DFT results

ZnS1−xTex (x = 0.625)–ZnxMg1−xSe (x = 0.9375) heterointerface, pseudomorphic on GaAs(001) / HSE06+SOC / band offset CBM(second layer) − CBM(first layer): -0.308 eV / band offset VBM(first layer) − VBM(second layer): 0.875 eV / calculated bandgap of the first layer: 1.80 eV / calculated bandgap of the second layer: 2.37 eV
InAs–AlAs1−xSbx (x = 0.5) heterointerface, pseudomorphic on InAs(001) / HSE06+SOC / band offset CBM(second layer) − CBM(first layer): 1.07 eV / band offset VBM(first layer) − VBM(second layer): -0.0134 eV / calculated bandgap of the first layer: 0.300 eV / calculated bandgap of the second layer: 1.35 eV
β-Al0.5In0.25Ga1.25O3–β-(AlxGa1−x)2O3 (x = 0.75) heterointerface, pseudomorphic on β-Al0.75Ga1.25O3(010) / a dielectric-dependent hybrid+SOC / band offset CBM(second layer) − CBM(first layer): 1.35 eV / calculated bandgap of the first layer: 5.24 eV / calculated bandgap of the second layer: 6.86 eV
LaGaO3–NaSbO3 heterointerface, pseudomorphic on LaGaO3(001) / a dielectric-dependent hybrid+SOC (remark: this method failed a lab check: barrier for electrons) / band offset CBM(second layer) − CBM(first layer): -3.09 eV
LaLuO3–LaInO3 heterointerface, pseudomorphic on LaInO3(001) / a dielectric-dependent hybrid+SOC (remark: this method failed a lab check: barrier for electrons) / band offset CBM(second layer) − CBM(first layer): -2.02 eV
In0.125Ga0.875As0.1875Sb0.8125–In0.5625Al0.4375As0.5625Sb0.4375 heterointerface, pseudomorphic on GaSb(001) / HSE06+SOC / band offset CBM(second layer) − CBM(first layer): 0.112 eV / band offset VBM(first layer) − VBM(second layer): 0.430 eV / calculated bandgap of the first layer: 0.355 eV / calculated bandgap of the second layer: 0.896 eV
Si1−xGex (x = 0.1875)–Si1−xGex (x = 0.3125) heterointerface, pseudomorphic on Si(001) / HSE06+SOC / band offset CBM(second layer) − CBM(first layer): 0.0450 eV / band offset VBM(first layer) − VBM(second layer): -0.130 eV / calculated bandgap of the first layer: 0.980 eV / calculated bandgap of the second layer: 0.896 eV
In0.125Ga0.875As0.125Sb0.875–InxAl1−xSb (x = 0.125) heterointerface, pseudomorphic on GaSb(001) / HSE06+SOC / band offset CBM(second layer) − CBM(first layer): 0.648 eV / band offset VBM(first layer) − VBM(second layer): 0.299 eV / calculated bandgap of the first layer: 0.404 eV / calculated bandgap of the second layer: 1.35 eV
In0.4375Ga0.5625As0.625P0.375–In0.0625Al0.3125Ga0.625P heterointerface, pseudomorphic on GaAs(001) / HSE06+SOC / band offset CBM(second layer) − CBM(first layer): 0.165 eV / band offset VBM(first layer) − VBM(second layer): 0.434 eV / calculated bandgap of the first layer: 1.20 eV / calculated bandgap of the second layer: 1.80 eV
AgTaO3–NaSbO3 heterointerface, pseudomorphic on LSAT(001) / a dielectric-dependent hybrid+SOC (remark: this method failed a lab check: barrier for electrons) / band offset CBM(second layer) − CBM(first layer): -1.07 eV
InxGa1−xAs (x = 0.4375)–InxAl1−xAs (x = 0.6875) heterointerface, pseudomorphic on In0.5Al0.5As(001) / HSE06+SOC / band offset CBM(second layer) − CBM(first layer): 0.249 eV / band offset VBM(first layer) − VBM(second layer): 0.113 eV / calculated bandgap of the first layer: 0.645 eV / calculated bandgap of the second layer: 1.01 eV
InxGa1−xAs (x = 0.875)–AlAs1−xSbx (x = 0.3125) heterointerface, pseudomorphic on In0.375Al0.625As(110) / HSE06+SOC / band offset CBM(second layer) − CBM(first layer): 0.854 eV / band offset VBM(first layer) − VBM(second layer): 0.332 eV / calculated bandgap of the first layer: 0.418 eV / calculated bandgap of the second layer: 1.60 eV
In0.6875Ga0.3125As/In0.4375Al0.5625As0.625P0.375 on In0.75Al0.25As(001) / HSE06+SOC / band offset CBM(second layer) − CBM(first layer): 0.854 eV / band offset VBM(first layer) − VBM(second layer): 0.293 eV / calculated bandgap of the first layer: 0.405 eV / calculated bandgap of the second layer: 1.55 eV
InxGa1−xAs (x = 0.125)–AlxGa1−xAs (x = 0.5) heterointerface, pseudomorphic on GaAs(001) / HSE06+SOC / band offset CBM(second layer) − CBM(first layer): 0.519 eV / band offset VBM(first layer) − VBM(second layer): 0.348 eV / calculated bandgap of the first layer: 1.09 eV / calculated bandgap of the second layer: 1.96 eV
Al0.625Ga0.375N/Al0.75Ga0.25N on AlN(10−10) / HSE06+SOC / band offset CBM(second layer) − CBM(first layer): 0.153 eV / calculated bandgap of the first layer: 4.71 eV / calculated bandgap of the second layer: 4.99 eV
InxGa1−xAs (x = 0.9375)–AlAs1−xSbx (x = 0.875) heterointerface, pseudomorphic on GaSb(001) / HSE06+SOC / band offset CBM(second layer) − CBM(first layer): 1.38 eV / band offset VBM(first layer) − VBM(second layer): -0.112 eV / calculated bandgap of the first layer: 0.241 eV / calculated bandgap of the second layer: 1.51 eV
InxGa1−xAs (x = 0.375)–In0.125Al0.3125Ga0.5625As0.5625Sb0.4375 heterointerface, pseudomorphic on In0.25Ga0.75As(001) / HSE06+SOC / band offset CBM(second layer) − CBM(first layer): 0.637 eV / band offset VBM(first layer) − VBM(second layer): -0.318 eV / calculated bandgap of the first layer: 0.770 eV / calculated bandgap of the second layer: 1.09 eV
In0.125Ga0.875As/In0.5625Ga0.4375P on In0.125Ga0.875As(001) / HSE06+SOC / band offset CBM(second layer) − CBM(first layer): 0.273 eV / band offset VBM(first layer) − VBM(second layer): 0.458 eV / calculated bandgap of the first layer: 1.05 eV / calculated bandgap of the second layer: 1.78 eV
CaSnO3–Sr0.5Pb0.5Sn0.5Ti0.5O3 heterointerface, pseudomorphic on Sr0.5Pb0.5Sn0.5Ti0.5O3(001) / a dielectric-dependent hybrid+SOC (remark: this method failed a lab check: barrier for electrons) / band offset CBM(second layer) − CBM(first layer): 0.474 eV
GaAs1−xSbx (x = 0.8125)–AlAs heterointerface, pseudomorphic on In0.625Ga0.375As0.4375P0.5625(001) / HSE06+SOC / band offset CBM(second layer) − CBM(first layer): -0.214 eV / band offset VBM(first layer) − VBM(second layer): 1.29 eV / calculated bandgap of the first layer: 0.684 eV / calculated bandgap of the second layer: 1.76 eV
In0.9375Ga0.0625As/In0.1875Al0.8125As0.1875Sb0.8125 on In0.875Al0.125As(001) / HSE06+SOC / band offset CBM(second layer) − CBM(first layer): 1.30 eV / band offset VBM(first layer) − VBM(second layer): -0.274 eV / calculated bandgap of the first layer: 0.322 eV / calculated bandgap of the second layer: 1.35 eV
AlAs–InxGa1−xP (x = 0.125) heterointerface, pseudomorphic on AlAs0.0625P0.9375(110) / HSE06+SOC / band offset CBM(second layer) − CBM(first layer): 0.584 eV / band offset VBM(first layer) − VBM(second layer): 0.129 eV / calculated bandgap of the first layer: 1.45 eV / calculated bandgap of the second layer: 2.16 eV
InAs/In0.25Al0.75As0.375Sb0.625 on In0.75Al0.25As(001) / HSE06+SOC / band offset CBM(second layer) − CBM(first layer): 1.29 eV / band offset VBM(first layer) − VBM(second layer): -0.156 eV / calculated bandgap of the first layer: 0.316 eV / calculated bandgap of the second layer: 1.45 eV
In0.5Al0.1875Ga0.3125As–In0.25Al0.75As0.8125Sb0.1875 heterointerface, pseudomorphic on InP(001) / HSE06+SOC / band offset CBM(second layer) − CBM(first layer): 0.671 eV / band offset VBM(first layer) − VBM(second layer): 0.0505 eV / calculated bandgap of the first layer: 0.931 eV / calculated bandgap of the second layer: 1.65 eV